We ran a collision-limit estimate on ωB97M-V//PBE0-D3(BJ) with Lindemann falloff on the gas-phase reaction Co(iPr-dad)2 → Co(CH3CH(CH3)NCHCHNCHCH3)(iPr-dad) + CH3 (iPr-dad: 1,4-diisopropyl-1,4-diazabutadiene) (remark: not checked against measurements; spin-contaminated) and found that its log10(k_max / s⁻¹) at 300 °C in 100 Pa N2, with k_max an upper bound on the rate constant is -0.4. When the gas-phase reaction CH3NCNCH3 → CH3NC + CH3N is calculated with a collision-limit estimate on PBE0-D3(BJ) with Lindemann falloff (remark: not checked against measurements; the products need a change of spin), the log10(k_max / s⁻¹) at 300 °C in 100 Pa N2, with k_max an upper bound on the rate constant is -13.2. When the gas-phase reaction Al(C2H5)2(EtCp) → Al(C2H5)2(CH3) + cyclo[C(CH2)CHCHCHCH] is calculated with transition-state theory on CCSD(T)//PBE0-D3(BJ) with Lindemann falloff (remark: the same calculation in ωB97M-V missed its lab check on main-group rates; a bond opens before this saddle, over an unknown barrier), the log10(k_max / s⁻¹) at 300 °C in 100 Pa N2, with k_max an upper bound on the rate constant is -4.7. We ran a collision-limit estimate on r2SCAN-D4//PBE0-D3(BJ) with Lindemann falloff on the gas-phase reaction NCCHO → HCO + CN (remark: not checked against measurements) and found that its log10(k_max / s⁻¹) at 300 °C in 100 Pa N2, with k_max an upper bound on the rate constant is -24.1. We ran a collision-limit estimate on PBE0-D3(BJ) with Lindemann falloff on the gas-phase reaction SiH(CH3)3 → Si(CH3)3 + H (remark: not checked against measurements) and found that its log10(k_max / s⁻¹) at 300 °C in 100 Pa N2, with k_max an upper bound on the rate constant is -17.1. We ran a collision-limit estimate on ωB97M-V//PBE0-D3(BJ) with Lindemann falloff on the gas-phase reaction CH2CCCCH2 → CH2CCCCH + H (remark: not checked against measurements) and found that its log10(k_max / s⁻¹) at 300 °C in 100 Pa N2, with k_max an upper bound on the rate constant is -13.7. When the gas-phase reaction WH2Cp2 → WH2Cp + Cp is calculated with a collision-limit estimate on CCSD(T)//PBE0-D3(BJ) with Lindemann falloff (remark: not checked against measurements; a ground state's spin is unsure; the products need a change of spin), the log10(k_max / s⁻¹) at 300 °C in 100 Pa N2, with k_max an upper bound on the rate constant is -27.8. When the gas-phase reaction WH2Cp2 → WHCp2 + H is calculated with a collision-limit estimate on CCSD(T)//PBE0-D3(BJ) with Lindemann falloff (remark: not checked against measurements), the log10(k_max / s⁻¹) at 300 °C in 100 Pa N2, with k_max an upper bound on the rate constant is -11.4. We ran a collision-limit estimate on PBE0-D3(BJ) with Lindemann falloff on the gas-phase reaction WOI → WO + I (remark: not checked against measurements; spin-orbit coupling is treated only roughly; a ground state's spin is unsure) and found that its log10(k_max / s⁻¹) at 300 °C in 100 Pa N2, with k_max an upper bound on the rate constant is -19.9. We ran a collision-limit estimate on r2SCAN-D4//PBE0-D3(BJ) with Lindemann falloff on the gas-phase reaction Co2(CO)8 → Co2(CO)7 + CO (remark: not checked against measurements; a ground state's spin is unsure; the products need a change of spin) and found that its log10(k_max / s⁻¹) at 300 °C in 100 Pa N2, with k_max an upper bound on the rate constant is 6.6. When the gas-phase reaction SiCl2(CH3)2 → SiCl2(CH2)(CH3) + H is calculated with a collision-limit estimate on CCSD(T)//PBE0-D3(BJ) with Lindemann falloff (remark: not checked against measurements), the log10(k_max / s⁻¹) at 300 °C in 100 Pa N2, with k_max an upper bound on the rate constant is -21.2. We ran a collision-limit estimate on ωB97M-V//PBE0-D3(BJ) with Lindemann falloff on the gas-phase reaction TaCl3 → TaCl2 + Cl (remark: not checked against measurements; spin-contaminated; a ground state's spin is unsure; the products need a change of spin) and found that its log10(k_max / s⁻¹) at 300 °C in 100 Pa N2, with k_max an upper bound on the rate constant is -28.8. We ran a collision-limit estimate on ωB97M-V//PBE0-D3(BJ) with Lindemann falloff on the gas-phase reaction Al(CH3CH(CH2)CH3)2(hfac) → Al(CH3CH(CH2)CH3)(CH3CHCH2)(hfac) + CH3 (hfac: hexafluoroacetylacetonate) (remark: not checked against measurements) and found that its log10(k_max / s⁻¹) at 300 °C in 100 Pa N2, with k_max an upper bound on the rate constant is -4.8. When the gas-phase reaction MoO2F2 → MoO2F + F is calculated with a collision-limit estimate on ωB97M-V//PBE0-D3(BJ) with Lindemann falloff (remark: not checked against measurements), the log10(k_max / s⁻¹) at 300 °C in 100 Pa N2, with k_max an upper bound on the rate constant is -32.4. We ran a collision-limit estimate on ωB97M(2)//PBE0-D3(BJ) with Lindemann falloff on the gas-phase reaction CHCCHCCHCHO → CHCCHCCH + HCO (remark: not checked against measurements) and found that its log10(k_max / s⁻¹) at 300 °C in 100 Pa N2, with k_max an upper bound on the rate constant is -7.8. We ran a collision-limit estimate on CCSD(T)//PBE0-D3(BJ) with Lindemann falloff on the gas-phase reaction CF2CCHCCF → CFCCHCCF + F (remark: not checked against measurements) and found that its log10(k_max / s⁻¹) at 300 °C in 100 Pa N2, with k_max an upper bound on the rate constant is -23.9. We ran a collision-limit estimate on ωB97M(2)//PBE0-D3(BJ) with Lindemann falloff on the gas-phase reaction PtCl2(CO)2 → PtCl(CO)2 + Cl (remark: not checked against measurements) and found that its log10(k_max / s⁻¹) at 300 °C in 100 Pa N2, with k_max an upper bound on the rate constant is -12.3. When the gas-phase reaction SiBr3Cl → SiBr3 + Cl is calculated with a collision-limit estimate on CCSD(T)//PBE0-D3(BJ) with Lindemann falloff (remark: not checked against measurements), the log10(k_max / s⁻¹) at 300 °C in 100 Pa N2, with k_max an upper bound on the rate constant is -22.9. When the gas-phase reaction Ru(CH3)Cp(CO)2 → Ru(CH3)Cp(CO) + CO is calculated with a collision-limit estimate on ωB97M-V//PBE0-D3(BJ) with Lindemann falloff (remark: not checked against measurements), the log10(k_max / s⁻¹) at 300 °C in 100 Pa N2, with k_max an upper bound on the rate constant is 1.1. We ran a collision-limit estimate on r2SCAN-D4//PBE0-D3(BJ) with Lindemann falloff on the gas-phase reaction Ir(hfac)(CO)2 → Ir(hfac)(CO) + CO (hfac: hexafluoroacetylacetonate) (remark: not checked against measurements) and found that its log10(k_max / s⁻¹) at 300 °C in 100 Pa N2, with k_max an upper bound on the rate constant is -9.8. When the gas-phase reaction RhH(CO)4 → Rh(CO)4 + H is calculated with a collision-limit estimate on r2SCAN-D4//PBE0-D3(BJ) with Lindemann falloff (remark: not checked against measurements), the log10(k_max / s⁻¹) at 300 °C in 100 Pa N2, with k_max an upper bound on the rate constant is -8.5. When the gas-phase reaction NiI2 → NiI + I is calculated with a collision-limit estimate on r2SCAN-D4//PBE0-D3(BJ) with Lindemann falloff (remark: not checked against measurements; spin-orbit coupling is treated only roughly), the log10(k_max / s⁻¹) at 300 °C in 100 Pa N2, with k_max an upper bound on the rate constant is -14.9. We ran a collision-limit estimate on r2SCAN-D4//PBE0-D3(BJ) with Lindemann falloff on the gas-phase reaction Al(CH3CH2CH2CH2)(CH3)2 → Al(CH3)2 + CH3CH2CH2CH2 (remark: not checked against measurements) and found that its log10(k_max / s⁻¹) at 300 °C in 100 Pa N2, with k_max an upper bound on the rate constant is -7.4. When the gas-phase reaction MoOF2 → MoOF + F is calculated with a collision-limit estimate on PBE0-D3(BJ) with Lindemann falloff (remark: not checked against measurements), the log10(k_max / s⁻¹) at 300 °C in 100 Pa N2, with k_max an upper bound on the rate constant is -34.2.